DFT results

1. Mg segregated to the Σ7 (21-30)[0001] symmetric tilt GB in hexagonal close-packed Ru, sitting substitutionally on Ru positions, solute excess counted as 3.28 solute atoms per nm²: PBEsol + Landauer transport (remark: the same calculation in r2SCAN missed its lab check on pure metals' clean boundaries; may not be converged) increase in resistance-area product over the clean boundary 0.259 fΩ m², resistance-area product 0.839 fΩ m², average probability of electron reflection 55.0 %, Landauer G/A 0.6557 ×10¹⁵ S/m²
2. NiAl (CsCl structure) Σ3 (112)[1-10] STGB containing W substituted for Ni, solute concentration per unit boundary area: 2.49 nm⁻²: PBEsol + Landauer transport (remark: the same calculation in r2SCAN missed its lab check on pure metals' clean boundaries; may not be converged) increase in resistance-area product over the clean boundary 0.442 fΩ m², resistance-area product 0.722 fΩ m², average probability of electron reflection 43.1 %, Landauer G/A 0.5972 ×10¹⁵ S/m²
3. Mn at the Σ3(111)[1-10] symmetric tilt CTB of fcc Cu, sitting substitutionally on Cu positions, solute excess counted as 6.02 solute atoms per nm²: PBEsol + Landauer transport (remark: the same calculation in r2SCAN missed its lab check on pure metals' clean boundaries; the solute hardly binds there; the solute's site lies off the boundary plane; what a magnetic solute adds depends strongly on the functional; may not be converged) increase in resistance-area product over the clean boundary 0.268 fΩ m², resistance-area product 0.295 fΩ m², average probability of electron reflection 24.7 %, Landauer G/A 0.8386 ×10¹⁵ S/m²
4. Al substituting for Sc at the Σ3 (112)[1-10] symmetric tilt grain boundary in L12 Al3Sc, solute concentration per unit boundary area: 1.22 nm⁻²: LAK + Landauer transport (remark: the same calculation in r2SCAN missed its lab check on pure metals' clean boundaries; may not be converged) increase in resistance-area product over the clean boundary 0.030 fΩ m², resistance-area product 1.80 fΩ m², average probability of electron reflection 50.3 %, Landauer G/A 0.2792 ×10¹⁵ S/m²
5. Cl at the Σ3(110) twist GB in bcc Mo, sitting substitutionally on Mo positions, solute excess counted as 1.19 solute atoms per nm²: PBEsol + Landauer transport (remark: the same calculation in r2SCAN missed its lab check on pure metals' clean boundaries; may not be converged) increase in resistance-area product over the clean boundary 0.186 fΩ m², resistance-area product 0.927 fΩ m², average probability of electron reflection 52.6 %, Landauer G/A 0.5674 ×10¹⁵ S/m²
6. Cl at the asymmetric 104° grain boundary (2 -3 5)/(-1 0 -1) in MnP-type NiSi, lowest arrangement found, 3.16 solute atoms per nm²: LAK + Landauer transport (remark: the same calculation in r2SCAN missed its lab check on pure metals' clean boundaries; the solute changed the boundary's structure; a lower structure may exist; may not be converged) increase in resistance-area product over the clean boundary 0.42 fΩ m², resistance-area product 2.43 fΩ m², average reflection probability R for electrons incident from the (2 -3 5) grain 57.7 %, average reflection probability R for electrons incident from the (-1 0 -1) grain 60.6 %, Landauer G/A 0.2432 ×10¹⁵ S/m²
7. Mg substituting for Ru at the Σ3 (112)[1-10] symmetric tilt grain boundary in CsCl-type RuAl, 1.15 solute atoms per nm²: PBEsol + Landauer transport (remark: the same calculation in r2SCAN missed its lab check on pure metals' clean boundaries; may not be converged) increase in resistance-area product over the clean boundary 0.232 fΩ m², resistance-area product 0.854 fΩ m², average probability of electron reflection 53.8 %, Landauer G/A 0.6300 ×10¹⁵ S/m²
8. silver substituted on the Al sublattice at the symmetric (101)[010] tilt grain boundary in θ-CuAl2, solute concentration per unit boundary area: 1.08 nm⁻²: PBEsol + Landauer transport (remark: the same calculation in r2SCAN missed its lab check on pure metals' clean boundaries; a lower structure of the clean boundary exists; may not be converged) increase in resistance-area product over the clean boundary -0.029 fΩ m², resistance-area product 0.608 fΩ m², average probability of electron reflection 38.1 %, Landauer G/A 0.6260 ×10¹⁵ S/m²